| Compound | Space group | Method | Remark | Formation energy per atom [eV/atom] |
|---|---|---|---|---|
| InAl2 intermetallic | I4/mmm | HSE06 | doubtful: it includes the strain energy of another functional's geometry | 0.16 |
| InGaO3 (indium gallium oxide) | Cmc2_1 | r²SCAN | doubtful: it includes the strain energy of another functional's geometry | -1.91 |